Simulation summary

Within MS-B86bl, LiTeO3F [C2/m, monoclinic] (remark: doubtful: it includes the strain energy of another functional's geometry) is found to have an E_form of -1.22 eV per atom.